{"formula": "trigonal intermetallic FePd2Co3Ni3", "sg": "P31m, no. 157", "xc": "PET-OMat-S (machine-learned potential)", "K0 [GPa]": 202}
{"formula": "tetragonal intermetallic TiAgAl2", "sg": "P4/mmm, no. 123", "xc": "PET-OMAD-S (machine-learned potential)", "K0 [GPa]": 106}
{"formula": "Ta3CP2", "sg": "R32", "xc": "GGA-PBEsol", "K0 [GPa]": 234}
{"formula": "In5Ga2AlSb8", "sg": "Amm2", "xc": "GGA-PBE", "K0 [GPa]": 40}
{"formula": "monoclinic intermetallic FeCo2Pt3", "sg": "C2/m, no. 12", "xc": "EAM (force field)", "K0 [GPa]": 228}
{"formula": "monoclinic Hg3CdSeTe3", "sg": "Cm, no. 8", "xc": "Stillinger-Weber (force field)", "K0 [GPa]": 45}
{"formula": "Ba2ReGeO6", "sg": "P-3m1", "xc": "SevenNet-0 (machine-learned potential)", "K0 [GPa]": 74}
{"formula": "monoclinic Zn4Be2Te3Se3", "sg": "Cm, no. 8", "xc": "PET-OMat-S (machine-learned potential)", "K0 [GPa]": 53}
{"formula": "rhombohedral GaInNSb", "sg": "R3m, no. 160", "xc": "PET-OMat-S (machine-learned potential)", "K0 [GPa]": 59}
{"formula": "Zr5CN4", "sg": "I4/mmm", "xc": "SevenNet-l3i5 (machine-learned potential)", "K0 [GPa]": 242}
{"formula": "trigonal palladium chromium antimonide PdCrSb2", "sg": "P-3m1, no. 164", "xc": "SevenNet-0 (machine-learned potential)", "K0 [GPa]": 99}
{"formula": "orthorhombic intermetallic Ag3Cd3Sn2", "sg": "Pmm2, no. 25", "xc": "PET-OMat-S (machine-learned potential)", "K0 [GPa]": 51}
{"formula": "orthorhombic intermetallic Ni2CuAl", "sg": "Pmm2, no. 25", "xc": "PET-OMat-S (machine-learned potential)", "K0 [GPa]": 161}
{"formula": "tetragonal LaSi2TaO8", "sg": "I-4m2, no. 119", "xc": "MACE-MPA-0 (machine-learned potential)", "K0 [GPa]": 179}
{"formula": "monoclinic SnSiGe4N8", "sg": "Pm, no. 6", "xc": "PET-OMAD-S (machine-learned potential)", "K0 [GPa]": 136}
{"formula": "Sc2PBr3", "sg": "P4/mmm", "xc": "DFT-LDA", "K0 [GPa]": 67}
{"formula": "TaNbWC3", "sg": "I4mm", "xc": "PET-MAD-S 1.6 (machine-learned potential)", "K0 [GPa]": 277}
{"formula": "hexagonal tungsten palladium silicide WPdSi", "sg": "P-62m, no. 189", "xc": "PET-OMat-S (machine-learned potential)", "K0 [GPa]": 222}
{"formula": "TiRu2GeO8", "sg": "Immm", "xc": "SevenNet-0 (machine-learned potential)", "K0 [GPa]": 219}
{"formula": "orthorhombic intermetallic Ag4In7Bi", "sg": "Amm2, no. 38", "xc": "GGA-PBE", "K0 [GPa]": 49}
{"formula": "cubic ordered Al0.25In0.75N", "sg": "P-43m, no. 215", "xc": "r²SCAN", "K0 [GPa]": 156}
{"formula": "monoclinic Sn2Cd2Pb2TeSe5", "sg": "Cm, no. 8", "xc": "PET-OMat-S (machine-learned potential)", "K0 [GPa]": 37}
{"formula": "rhombohedral bismuth ruthenium oxide BiRuO3", "sg": "R3c, no. 161", "xc": "GGA-PBE", "K0 [GPa]": 145}
{"formula": "In3GaSb4", "sg": "P-43m", "xc": "GGA-PBEsol", "K0 [GPa]": 46}